Simulation summary

## Sn2Zn2TeSSe2 (space group P3m1)
HSE06 results
remark: doubtful: it includes the strain energy of another functional's geometry
heat of formation: -0.4 eV/atom

## BNH2 (space group P43212), at 0.5 GPa
r²SCAN+D3(BJ) results
a: 5.201 angstrom
cell parameter along the c axis: 15.51 angstrom
density: 1.275 g cm⁻³
average nearest-neighbor distance: 1.100 angstrom
shortest H nearest-neighbour distance: 1.008 angstrom
maximum first-shell H–neighbour separation r_max: 1.194 angstrom
measured: BNH2 (tetragonal, P41212) at ambient pressure: a = 5.463, c = 16.315 Å (160 K), density = 1.115 g/cm³ (115 K, calculated from lattice parameters)

## ordered Zr0.5Ti0.5Pt5 (space group C2/m, #12)
AM05 results
theoretical electronic band gap: 0.0 eV

## Mg3Zn3Se5Te (space group C2/m, #12)
PET-MAD-S 1.6 (machine-learned potential) results
average volume per atom: 21 Å³ per atom

## Si3TeO8 (space group C2, #5), lattice fixed to that of TeSe3O8
RS-DDH results
theoretical lowest direct bandgap: 5.820 eV

## HfTi2CrN4 (space group R3m, #160)
r2SCAN results
density of states within about 0.2 eV of the Fermi energy: 0.296 states/eV per atom
spin polarisation in the vicinity of the Fermi level: -19.93 %
largest on-site spin moment: 2.462 μ_B

## Nb2Li2SeTe3 (space group P3m1, #156), at p = 4 GPa
CHGNet 0.3.0 (machine-learned potential) results
elastic stiffness constant C44: 35.75 GPa
ν_VRH: 0.319
longitudinal sound speed in the polycrystalline material: 3.670 km s⁻¹
polycrystalline shear wave velocity: 1.893 km s⁻¹
Debye temperature from elastic constants: 232.0 K

## Ni3PdCo2 (space group P2/m, #10)
MACE-MPA-0 (machine-learned potential) results
bulk elastic modulus: 201 GPa

## W2B3 (space group Imm2, #44), biaxially strained by -0.5% in the (100) plane
r2SCAN results
a: 3.045 angstrom
lattice parameter b: 3.069 angstrom
cell parameter along the c axis: 10.33 angstrom
density: 13.77 g cm⁻³
average nearest-neighbor distance: 1.981 angstrom
shortest W nearest-neighbour distance: 2.249 angstrom

## Ru6Al4SiGe (space group C2/m), +0.5% uniaxial strain along [100]
PBEsol results
optical reflectivity at a wavelength of 589 nm: 32.27 %
refractive index at 589 nm: 2.776
k at 589 nm: 1.462
refractive index at 193 nm: 2.839
k at 193 nm: 1.575

## MgK2Rb2P2 (space group R-3m, #166)
PBEsol+D3 results
heat of formation: -0.4 eV/atom

## Sr2SiS4 (space group Ama2, #40)
SevenNet-0 (machine-learned potential) results
heat of formation: -1.6 eV/atom